DFT results

r2SCAN + T-matrix and Boltzmann transport predicts that In on Si's site in 3C-SiC (space group F-43m) (charge -1, no free-carrier scattering) (remark: this method missed its lab check on dopants that give free carriers; the defect's scattering is probably a little low; may not be converged in the phonon mesh) has a defect concentration for a 10% reduction in lattice thermal conductivity at 300 K of 1.8e+18 cm⁻³ and a defect concentration for a 50% reduction in lattice thermal conductivity at 300 K of 5.9e+19 cm⁻³.